DFT results

Within r²SCAN, the (2-1-13) facet of CuFeO3 [R-3, rhombohedral] is found to have a surface formation energy of 1.08 J/m2.

The (013) facet of SbPS4 [P-1, triclinic] was studied in r²SCAN+rVV10, where its surface formation energy equals 0.13 J/m2.